(001) scheelite-type RbO4I surface, 12.9 Å thick / TM / valence band maximum below the vacuum level 7.70 eV
mcbirneyite (Cu3V2O8), Au_Cu center (4-fold site), 1/6 substitution / r²SCAN / total spin magnetic moment of the cell 4 μ_B / largest local spin magnetic moment μ_spin 0.598 μ_B
Sr2YAg2 (P4/mbm, #127), Cd_Ag center, 1/12 substitution / r²SCAN / average DOS within approximately ±0.4 eV of the Fermi level 0.856 states/eV per atom
BaMgS2, thin (001)-oriented layer, approximately 9 Å thick, indexed in the unit cell of the ordered structure / HISS / theoretical lowest direct bandgap 3.543 eV
Pd3B (Pnma, #62), Ag_Pd center (14-fold site), with 8.33% silver / MS1 / average DOS within approximately ±0.4 eV of the Fermi level 0.381 states/eV per atom
Ca2ScAg3 (P4/mmm), neutral Ag vacancy (13-fold site), 24-atom cell, from the pure elements / r²SCAN / E_form 1.29 eV
CaH4SeO6 (C2/c, #15) / r²SCAN / theoretical largest energy gap near the Fermi level 4.822 eV / theoretical highest occupied to lowest unoccupied eigenvalue gap 4.822 eV
Nb5Al3 (I4/mcm), (101) surface, 9.1 Å film / r²SCAN / surface energy 2.26 J/m2
(11-20) SrGe2 surface (R-3m, #166), 6.2 Å thick / PET-OMAD-S (machine-learned potential) / surface energy 0.58 J/m2
HRhS2 (Pmn21, #31), two-dimensional crystal, 2 ML / rVV10 / conduction band minimum below the vacuum level 5.08 eV
Cu6MnO8 (I4/mmm, #139) / WC / average DOS within approximately ±0.4 eV of the Fermi level 0.412 states/eV per atom / DOS spin polarization near EF 13.38 % / largest local spin magnetic moment μ_spin 3.625 μ_B
VCo5 (Cmmm) / SCAN+rVV10 (remark: doubtful) / average DOS within approximately ±0.2 eV of the Fermi level 0.664 states/eV per atom / DOS spin polarization near EF -56.89 % / largest local spin magnetic moment μ_spin 1.711 μ_B
Ag4Al3 (R3m, #160), Ag_Al^0 center (site 2 of 3), supercell of 28 atoms, under aluminum-rich conditions / GGA-PBEsol / E_form 0.32 eV
(100) La2Ru2Ga2C surface (C2/m, #12), 12.9 Å thick / r²SCAN / mean NN distance 2.290 Å / slab thickness between the outermost nuclei 11.65 Å / smallest interatomic separation 1.814 Å
CaScCuSe3 (P21/m), (010) surface, 7.7 Å film / MACE-MPA-0 (machine-learned potential) / surface energy 0.64 J/m2
Ti2SbTe2 (R-3m, #166) / rVV10 (remark: without LO-TO splitting) / maximum zone-center phonon frequency (no LO-TO splitting) 251 cm^-1
MoIrAl (Imma, #74) / GAM / average DOS within approximately ±0.2 eV of the Fermi level 0.751 states/eV per atom
TaW5Au2 (P-4m2) / HSE12 (remark: doubtful: it includes the strain energy of another functional's geometry) / excess enthalpy over a mechanical mixture of Pm-3n W3Au and Pm-3n Ta3Au 6.235 meV/atom
(001) Sr2NF surface (Fd-3m, #227), 10.6 Å thick / r2SCAN+D4 / conduction band minimum below the vacuum level 1.35 eV
CaSn2Te3, thin (001)-oriented layer, roughly 13 Å in thickness, a {110} face of the cubic parent, outermost tellurium substituted with selenium / HLE16 / conduction band minimum below the vacuum level 4.85 eV
In3Al4AsSb6 (R3m), neutral In vacancy (next to 1 As and 3 Sb), 42-atom cell, from the pure elements / r²SCAN / E_form 2.38 eV
Nb3S4 (P63/m, #176), Br_S center (6-fold site), with 12.5% bromine / SOGGA11 / average DOS within approximately ±0.4 eV of the Fermi level 0.381 states/eV per atom
AlP (P42/mnm), (001) surface, 7.8 Å film / PBEsol+D3(BJ) (remark: doubtful: it includes the strain energy of another functional's geometry) / surface energy 1.17 J/m2
Ta5VFeIr (Pmm2, #25) / HSE / formation enthalpy -0.13 eV/atom
ZrP2O7 (Pnnm), (001) surface, 8.2 Å film / HSE / theoretical lowest direct bandgap 3.426 eV
Cu6BiO8 (Fm-3m, #225), Cu_i^0 center, cell size N_atoms = 30 / r2SCAN+D3(BJ) / average DOS within approximately ±0.4 eV of the Fermi level 0.573 states/eV per atom
MoSi2 (Pnma), (001) surface, 12.5 Å film / HSE / average DOS within approximately ±0.2 eV of the Fermi level 0.136 states/eV per atom
(110) MgZrPtAg surface (F-43m, #216), 9.3 Å thick / HSE / electron work function 3.90 eV
Ba2Pt3CuGe4 (C222, #21), Al_Pt center (4-fold site), 1/9 substitution / optB88-vdW / average DOS within approximately ±0.4 eV of the Fermi level 0.484 states/eV per atom
Fe6SiGe2 (P-62m), (10-10) surface, 22.3 Å film / HSE / average DOS within approximately ±0.2 eV of the Fermi level 0.332 states/eV per atom / DOS spin polarization near EF -19.97 % / largest local spin magnetic moment μ_spin 3.029 μ_B
(100) InSnBi surface (I4mm, #107), 9.0 Å thick / HSE (remark: doubtful: it includes the strain energy of another functional's geometry) / surface energy 0.37 J/m2
L12 TiIr3 / TM / average DOS within approximately ±0.4 eV of the Fermi level 0.729 states/eV per atom